At the r2SCAN level, Sb substituting for Si in beta-silicon nitride (relaxed off-site Sb, interstitial–vacancy-like configuration, defect charge -1) shows a shortest Sb–N distance among the neighbors of Sb and of its initial site of 2.04 angstrom, a Sb–N stretching force constant for the nearest N among the neighbors of Sb and of its initial site of 12.4 eV/Å², a Sb–N distance for the 2nd to 3rd nearest N atoms among the neighbors of Sb and of its initial site of 2.07 angstrom, a longitudinal force constant between Sb and each of the 2nd to 3rd nearest N atoms neighboring it or its starting site of 11.3 eV/Å², a 4th shortest Sb···N contact distance among N atoms adjacent to Sb or to its initial position of 3.49 angstrom and a Sb–N stretching force constant for the 4th nearest N among the neighbors of Sb and of its initial site of -1.0 eV/Å².